Compound; Symmetry; System; Method; Remark; Result
cubic perovskite CsMgF3; -; valence-band holes; HSE06 + SOC; -; "S (300 K, doping 1e+18 cm⁻³) 711 μV/K; S (300 K, doping 1e+19 cm⁻³) 513 μV/K; S (300 K, doping 1e+20 cm⁻³) 318 μV/K; S (300 K, doping 1e+21 cm⁻³) 146 μV/K"
monoclinic Sr3ZrV2O9; C2; -; r2SCAN+U and HSE06; signs depend on the cell's orientation; "piezoelectric strain tensor component d34 -12.3 pC/N; piezoelectric strain tensor component d36 -6.8 pC/N"
SrPdO3; Cmcm; -; r2SCAN; -; "vibrational free energy at 50 K 64 meV atom⁻¹; vibrational free energy at 100 K 62 meV atom⁻¹; vibrational free energy at 200 K 54 meV atom⁻¹; vibrational free energy at 298 K 38 meV atom⁻¹; vibrational free energy at 600 K -48 meV atom⁻¹; vibrational free energy at 1000 K -217 meV atom⁻¹"
CsCl-type IrGa; -; -; r2SCAN + SOC; The undoped crystal's own electrons and holes change the coefficient by 10 μV/K or more up to 10²¹ per cm³ at 300 K, up to 10²¹ at 600 K and up to 10²¹ at 900 K, and the second set's often at heavier doping and lower temperature too. Those values, of which some even have their sign reversed, hang on the overlap, and on giving electrons and holes the same relaxation time; "Seebeck coefficient at zero doping and T = 300 K 0 μV/K; Seebeck coefficient at zero doping and T = 600 K -3 μV/K; Seebeck coefficient at zero doping and T = 900 K -7 μV/K"
rhombohedral SrCaF4; R-3m; -; HSE06; -; "optical dielectric constant 2.11; real part of the refractive index 1.45; Δn 0.002; normal-incidence reflectance below the band gap 0.034; electronic polarizability αe 5.73 Å³ per formula unit"
ilmenite NaSbO3; R-3; valence-band holes; r2SCAN + SOC; The holes are so heavy that they may hop rather than move in bands, which the calculation assumes; "maximum S²σ/τ at 300 K 13 ×10¹⁰ W/(m K² s); maximum S²σ/τ at 600 K 13 ×10¹⁰ W/(m K² s); maximum S²σ/τ at 900 K 13 ×10¹⁰ W/(m K² s)"
Sr2AgF6; Cmce; -; r2SCAN; -; "nearest-neighbour bond length d(Ag–F) 2.09 Å; nearest-neighbour bond length d(Sr–F) 2.48 Å"
tetragonal Cu2CdSiS4; I-42m; negative charge carriers (e⁻); HSE06 + SOC; -; "S (600 K, doping 1e+18 cm⁻³) -396 μV/K; S (600 K, doping 1e+19 cm⁻³) -207 μV/K; S (600 K, doping 1e+20 cm⁻³) -70 μV/K"
Cu6SnWS8; F-43m; -; HSE06 + SOC; -; S (undoped, τ ∝ 1/DOS, 900 K) -867 μV/K
monoclinic Ba2CaP2; P21/c; negative charge carriers (e⁻); r2SCAN + SOC; -; "S (900 K, doping 1e+18 cm⁻³) -685 μV/K; S (900 K, doping 1e+19 cm⁻³) -486 μV/K; S (900 K, doping 1e+20 cm⁻³) -290 μV/K; S (900 K, doping 1e+21 cm⁻³) -108 μV/K"
rhombohedral Li7NbO6; R3; -; r2SCAN; without LO-TO splitting; highest Γ-point phonon frequency 738 1/cm
orthorhombic Re2O5(SO4)2; Pba2; -; r2SCAN+rVV10 and r2SCAN; -; "highest electromechanical coupling k² in the thickness-shear mode 2.9 %; highest e31,f under substrate clamping 0.14 C m⁻²; highest figure of merit for piezoelectric energy harvesting 0.33 GPa"
trigonal SrCaMg2Sn2; P3m1; negative charge carriers (e⁻); r2SCAN + SOC; The undoped crystal's own electrons and holes change the coefficient by 10 μV/K or more up to 10²⁰ per cm³ at 300 K, up to 10²⁰ at 600 K and up to 10²⁰ at 900 K, and the second set's often at heavier doping and lower temperature too. Those values hang on the overlap, and on giving electrons and holes the same relaxation time. r2SCAN can close a real gap. HSE06 gives these bands no gap; "maximum S²σ/τ at 300 K 5.0 ×10¹⁰ W/(m K² s); maximum S²σ/τ at 600 K 18 ×10¹⁰ W/(m K² s); maximum S²σ/τ at 900 K 35 ×10¹⁰ W/(m K² s)"
hexagonal Y4MnOSe6; P63mc; at 300 K; r2SCAN; -; "third- to second-order force ratio F3/F2 in percent at classical thermal displacements 17; percentage contribution of four-phonon processes to the scattering of heat-carrying phonons 19; percentage contribution of tunneling to thermal conductivity 50"
orthorhombic YF3; Pnma; -; r2SCAN; -; "vibrational free energy at 50 K 51 meV atom⁻¹; vibrational free energy at 100 K 49 meV atom⁻¹; vibrational free energy at 200 K 39 meV atom⁻¹; vibrational free energy at 298 K 21 meV atom⁻¹; vibrational free energy at 600 K -77 meV atom⁻¹; vibrational free energy at 1000 K -263 meV atom⁻¹"
GaTe; R-3m; -; r2SCAN+rVV10; -; "vibrational free energy at 50 K 24 meV atom⁻¹; vibrational free energy at 100 K 17 meV atom⁻¹; vibrational free energy at 200 K -9 meV atom⁻¹; vibrational free energy at 298 K -46 meV atom⁻¹; vibrational free energy at 600 K -203 meV atom⁻¹; vibrational free energy at 1000 K -471 meV atom⁻¹"
orthorhombic Cd4SeS3; Pmn21; -; r2SCAN+rVV10; -; "Cd a-axis RMS displacement at 298 K 0.138 Å; root-mean-square displacement of cadmium atoms along b at 298 K 0.139 Å; √⟨u_c²⟩ of Cd at 298 K 0.145 Å; Se a-axis RMS displacement at 298 K 0.126 Å; root-mean-square displacement of selenium atoms along b at 298 K 0.126 Å; √⟨u_c²⟩ of Se at 298 K 0.130 Å"
perovskite YTiO3; -; -; r2SCAN+U; -; "one-dimensional r.m.s. amplitude of vibration of yttrium atoms at 298 K 0.070 Å; one-dimensional r.m.s. amplitude of vibration of titanium atoms at 298 K 0.060 Å; one-dimensional r.m.s. amplitude of vibration of oxygen atoms at 298 K 0.078 Å"
monoclinic Ca2Co(BO3)2; C2/m; -; r2SCAN+U; without LO-TO splitting; highest Γ-point phonon frequency 1295 1/cm
IrSbSe4; C2/m; -; r2SCAN+rVV10; -; "nearest-neighbour bond length d(Ir–Se) 2.49 Å; nearest-neighbour bond length d(Sb–Se) 2.65 Å"
orthorhombic SrErCuS3; Cmcm; negative charge carriers (e⁻); HSE06; -; "S (900 K, doping 1e+18 cm⁻³) -572 μV/K; S (900 K, doping 1e+19 cm⁻³) -375 μV/K; S (900 K, doping 1e+20 cm⁻³) -188 μV/K"
monoclinic KNdGeS4; P21; -; r2SCAN and r2SCAN+rVV10; signs depend on the cell's orientation; "linear EO (Pockels) coefficient r63 -0.17 pm/V; linear EO (Pockels) coefficient r41 -0.05 pm/V"
Ti5Ge3; P63/mcm; -; r2SCAN; -; "electron-phonon interaction constant λel-ph 0.26; proportion of the total e-ph coupling strength λ carried by the three lowest-lying branches 9 %; critical temperature for superconductivity 0.00 K; Tc (anisotropic) 0.00 K; renormalized Sommerfeld coefficient γ0(1 + λep) 12 mJ/(K² mol of formula units); spin-summed density of states at the Fermi energy 0.49 per eV per atom"
orthorhombic CaPdIn2; Cmcm; -; r2SCAN; -; "electron-phonon interaction constant λel-ph 0.33; proportion of the total e-ph coupling strength λ carried by the three lowest-lying branches 30 %; critical temperature for superconductivity 0.00 K; Tc (anisotropic) 0.00 K; renormalized Sommerfeld coefficient γ0(1 + λep) 5.0 mJ/(K² mol of formula units); spin-summed density of states at the Fermi energy 0.40 per eV per atom"